First-principles data

r²SCAN gives Ca5Si3F (space group #140) a resistivity–mean free path product along the worst axis of 101 ×10⁻¹⁶ Ω m² and a degree of transport spin polarisation of -85 %.